DFT results

Crystal	Symmetry	Theory	Onset of direct absorption at 1 per μm [eV]	Theoretical onset above band gap [eV]	Onset of direct absorption at 10 per μm [eV]	Direct absorption at 589 nm [per μm]	Efficiency of an ideal solar cell 0.5 μm thick by direct absorption [%]
rhombohedral SnInCl$_3$	R3c	r2SCAN+rVV10 shifted to the HSE06 gap	3.83	0.13	3.92	0.00	0.2
triclinic La$_3$SbO$_7$	P$\bar{1}$	r2SCAN shifted to the HSE06 gap	5.12	0.31	5.46	0.00	0.0
triclinic C$_{18}$H$_{20}$O	P$\bar{1}$	r2SCAN+rVV10 shifted to the HSE06 gap	3.97	0.08	4.34	0.00	0.0
trigonal Ga$_2$Bi$_2$Cs$_2$O$_7$	P$\bar{3}$m1	r2SCAN shifted to the HSE06 gap	4.72	0.08	4.87	0.00	0.0
C12H12CoN10O2	P21/c	r2SCAN+rVV10 shifted to the HSE06 gap	4.22	0.37	4.35	0.00	0.0
scheelite-type ReAgO$_4$	-	r2SCAN shifted to the HSE06 gap	3.75	0.14	4.05	0.00	0.4
triclinic C$_{21}$H$_{16}$O$_2$S	P1	r2SCAN+rVV10 shifted to the HSE06 gap	4.03	0.03	4.57	0.00	0.0
C18H18N2	P-1	r2SCAN+rVV10 shifted to the HSE06 gap	3.52	0.08	3.77	0.00	1.1
Tl3PuCl6	P21/c	r2SCAN+rVV10 shifted to the HSE06 gap	5.29	1.77	5.70	0.00	0.1
monoclinic W$_2$ScAgO$_8$	C2/c	r2SCAN shifted to the HSE06 gap	3.54	0.21	3.85	0.00	1.0
monoclinic PuTlO$_4$	P2$_1$/c	r2SCAN shifted to the HSE06 gap	3.01	0.08	3.25	0.00	4.3
C19H18N2O	Cc	r2SCAN+rVV10 shifted to the HSE06 gap	2.89	0.14	3.17	0.00	4.5
PbSn(PO4)2	P21/c	r2SCAN shifted to the HSE06 gap	5.96	0.26	6.27	0.00	0.0
trigonal Mo$_4$MnK$_4$O$_{15}$	P$\bar{3}$	r2SCAN+U shifted to the HSE06 gap	4.04	0.00	4.42	0.00	0.0
trigonal PuNiKF$_6$	P312	r2SCAN+U shifted to the HSE06 gap	4.61	0.79	6.83	0.00	0.0
TlVCl3	P63/mmc	r2SCAN+U+rVV10 shifted to the HSE06 gap	3.69	0.18	5.00	0.00	0.6